Calculated properties

a neutral Ga atom interacting with a neutral I atom in vacuum (lowest-lying state found, unrestricted orbitals) was studied in scalar-relativistic PBE0 (remark: unlike r2SCAN's), where its net unpaired electron count at an internuclear distance of 0.6 Å equals 2.